Simulation summary

When the (101) surface of BaTm2NiO5 (space group P4/mbm) (no spin) is calculated with DFT (r2SCAN) (remark: 4f levels left out), the ionization energy is 3.83 eV.
When an interstitial hydrogen atom in Cu₂Hg₃Cl₈ (space group R3̄m) is calculated with the study of a defect (r²SCAN+rVV10, against HSE06's band edges), the defect formation enthalpy at mid-gap E_F under the growth conditions most favourable to the defect is 1.05 eV.
When langbeinite-type Cs₂Mg₂W₃O₁₂ is calculated with r²SCAN+rVV10, the E_f is -2.58 eV per atom.
We ran DFT (r2SCAN) on La2NiIr (space group Fm-3m) and found that its decomposition energy (negative if stable) is 124 meV atom⁻¹.
When LiSbO₂ (space group C2/c) is calculated with optB86b-vdW, the average volume per atom is 15.2 A^3/atom.
We ran DFT (r2SCAN) on La3CuHfS7 (space group P63) and found that its E_f is -1.96 eV per atom.
When the (001) surface of In-containing Si at a relative Br chemical potential of −0.68 eV is calculated with DFT (r2SCAN), the E_surf is 1.03 J m⁻², the average surface stress is 0.0473 N/m, the distance to the nearest phase boundary is 0.38 eV and the E_seg is -1.28 eV.
We ran VASP (PBEsol) on Zn-doped GaSb (10^19 cm⁻³) grown at 450 °C with an anion share of 1 (remark: in holes, at the solubility limit) and found that its log10 of the doping limit in cm⁻³ is 20.67.